DFT results

ellisite (Tl3AsS3) (R3m) was studied in r²SCAN, where its ρ_calc equals 6.72 g/cm³, its decomposition energy ΔEd (compound minus competing phases) equals 6 meV per atom and its cohesion energy equals 2.97 eV atom⁻¹. In experiments on it, the density is 7.18 g/cm³ (ellisite, calculated from X-ray cell).

Within DD-RSH-CAM, PbSnP2S6 (P2_1) is found to have a bandgap calculated with the DD-RSH-CAM functional of 2.53 eV.

Within PBE, the (0001) surface of Y5In3 (P63/mcm) is found to have a surface energy of 0.94 J/m^2.

Within PBE, Rh6Ge4Bi (P-6m2) is found to have a net spin moment of 0.00 Bohr magnetons per atom.

Within r²SCAN, Cs2(IO3)I (R3m) is found to have an ε_elec from r2SCAN of 3.04.

Within r²SCAN, PbZn26OS26 (P1) is found to have a heat of formation of -0.97 eV atom⁻¹.

0.96 µm of Al2AsSb, doped to 1e15 cm⁻³ was studied in PBEsol, where its ΔEf relative to the binaries equals 33.3 meV per atom.

Within r2SCAN+rVV10, GeIrS (Pca21) is found to have an atomic volume of 16.4 Å³/atom.

Within r2SCAN+rVV10, β-VO(PO4) (Pnma) is found to have a ρ_calc of 3.33 g/cm³, a decomposition energy ΔEd (compound minus competing phases) of 6 meV per atom and a cohesion energy of 5.72 eV atom⁻¹.

portlandite slaked lime was studied in r2SCAN+U, scaled to measurement, where its r2SCAN+U-derived photon energy of Mn(II) emission equals 1.61 eV.

Within r²SCAN, BaCa3Ti2O7(O2) (Pmc2_1) is found to have an atomic volume of 12.9 Å³/atom.

Within r²SCAN, IrCu7 (Fm-3m) is found to have an atomic volume of 11.9 Å³/atom.